{"formula": "SnAg6Sb", "sg": "P4/mmm, No. 123", "case": "indium on the tin site (In_Sn), 1 of 4 replaced", "xc": "HSE", "density of states within about 0.4 eV of the Fermi level [states/eV per atom]": 0.255}
{"formula": "V6MgP4", "sg": "P-6m2, No. 187", "case": "carbon on the phosphorus site (C_P) (6-fold site), 1 of 12 replaced", "xc": "GGA-PBEsol", "density of states within about 0.4 eV of the Fermi level [states/eV per atom]": 0.786}
{"formula": "SnNbHf2S8", "sg": "P2/m, No. 10", "case": "phosphorus on the sulfur site (P_S) (next to 1 Hf and 2 Sn), 1 of 16 replaced", "xc": "r2SCAN+D3(BJ)", "density of states within about 0.4 eV of the Fermi level [states/eV per atom]": 0.191}
{"formula": "rock-salt ScS", "sg": "Fm-3m", "case": "F substituting for S, 1 in 16", "xc": "TM", "density of states within about 0.4 eV of the Fermi level [states/eV per atom]": 0.539}
{"formula": "GaRhMg2", "sg": "P63/mmc, No. 194", "case": "lead on the gallium site (Pb_Ga), 1 of 8 replaced", "xc": "r²SCAN", "density of states within about 0.4 eV of the Fermi level [states/eV per atom]": 0.501}
{"formula": "InTi2S", "sg": "R-3m, No. 166", "case": "hafnium on the titanium site (Hf_Ti), 1 of 14 replaced", "xc": "HISS", "density of states within about 0.4 eV of the Fermi level [states/eV per atom]": 0.551}
{"formula": "AuPd3Te8", "sg": "C2/m, No. 12", "case": "neutral gold on the palladium site (Au_Pd) (site 2 of 2), supercell of 36 atoms", "xc": "GGA-PBEsol", "density of states within about 0.4 eV of the Fermi level [states/eV per atom]": 0.507}
{"formula": "Al3GaFe4", "sg": "Pmmm, No. 47", "xc": "r²SCAN", "remark": "doubtful", "density of states within about 0.4 eV of the Fermi level [states/eV per atom]": 0.762, "spin polarisation near the Fermi level [%]": -30.84, "largest spin moment on one atom [μB]": 1.707}
{"formula": "NpSi3", "sg": "P4/mmm", "case": "neutral Si vacancy (site 2 of 2), 32-atom cell", "xc": "MS-B86bl", "density of states within about 0.4 eV of the Fermi level [states/eV per atom]": 1.218, "spin polarisation near the Fermi level [%]": 0.85, "largest spin moment on one atom [μB]": 2.724}
{"formula": "NiNb2", "sg": "I4/mcm, No. 140", "case": "molybdenum on the niobium site (Mo_Nb), 1 of 16 replaced", "xc": "HSE", "density of states within about 0.4 eV of the Fermi level [states/eV per atom]": 0.769}
{"formula": "Hf6VBi2", "sg": "P31m", "case": "P substituting for Bi, 1 in 6", "xc": "r2SCAN+SOC", "density of states within about 0.4 eV of the Fermi level [states/eV per atom]": 0.728}
{"formula": "Ni6LaSi4", "sg": "P-6m2, No. 187", "case": "indium on the silicon site (In_Si) (9-fold site), 1 of 12 replaced", "xc": "HSE", "density of states within about 0.4 eV of the Fermi level [states/eV per atom]": 0.408}
{"formula": "UBC", "sg": "Cmcm, No. 63", "xc": "GGA-PBEsol", "density of states within about 0.4 eV of the Fermi level [states/eV per atom]": 1.118}
{"formula": "FeGe2", "sg": "I4/mcm", "case": "Rh substituting for Fe, 1 in 8", "xc": "HSE", "density of states within about 0.4 eV of the Fermi level [states/eV per atom]": 0.259, "spin polarisation near the Fermi level [%]": 3.95, "net spin moment of the cell [μB]": 14.74, "largest spin moment on one atom [μB]": 2.602}
{"formula": "Cu4Nb5Si4", "sg": "I4/m, No. 87", "case": "palladium on the copper site (Pd_Cu), 1 of 12 replaced", "xc": "r2SCAN+SOC", "density of states within about 0.4 eV of the Fermi level [states/eV per atom]": 0.338}
{"formula": "Fe3PdNi4", "sg": "Pmma", "xc": "GGA-PBEsol", "density of states within about 0.4 eV of the Fermi level [states/eV per atom]": 0.833, "spin polarisation near the Fermi level [%]": -48.61, "largest spin moment on one atom [μB]": 2.824}
{"formula": "Hf2Al2Si2C5", "sg": "R3m", "case": "Pb substituting for Al (3-fold site), 1 in 8", "xc": "r²SCAN", "density of states within about 0.4 eV of the Fermi level [states/eV per atom]": 0.205}
{"formula": "Zn2Y3Si4", "sg": "C2/m, No. 12", "xc": "r²SCAN", "density of states within about 0.4 eV of the Fermi level [states/eV per atom]": 0.280}
{"formula": "Ga3Ru2La", "sg": "P6/mmm, No. 191", "xc": "WC", "density of states within about 0.4 eV of the Fermi level [states/eV per atom]": 0.802}
{"formula": "Sc4AgCu", "sg": "P4/mmm", "case": "Au substituting for Cu, 1 in 4", "xc": "HSE", "density of states within about 0.4 eV of the Fermi level [states/eV per atom]": 0.731, "spin polarisation near the Fermi level [%]": 6.21, "net spin moment of the cell [μB]": 10.01, "largest spin moment on one atom [μB]": 0.449}
{"formula": "V2W2S5Te3", "sg": "P3m1, No. 156", "case": "molybdenum on the tungsten site (Mo_W) (next to 6 Te), 1 of 6 replaced", "xc": "LDA", "density of states within about 0.4 eV of the Fermi level [states/eV per atom]": 0.447, "spin polarisation near the Fermi level [%]": -8.59, "net spin moment of the cell [μB]": 3.202, "largest spin moment on one atom [μB]": 0.478}
{"formula": "WTa7", "sg": "Cmmm, No. 65", "xc": "GGA-PBEsol", "density of states within about 0.4 eV of the Fermi level [states/eV per atom]": 1.202}
{"formula": "Sn2TaS3Se3", "sg": "P3m1, No. 156", "case": "bromine on the selenium site (Br_Se) (site 1 of 3), x_Br = 16.7%", "xc": "HSE06+D3(BJ)", "density of states within about 0.4 eV of the Fermi level [states/eV per atom]": 0.241}
{"formula": "MoNb2TaS8", "sg": "Cm, No. 8", "case": "neutral tantalum on the niobium site (Ta_Nb) (site 2 of 2), supercell of 24 atoms", "xc": "HSE06+D3(BJ)", "density of states within about 0.4 eV of the Fermi level [states/eV per atom]": 0.392}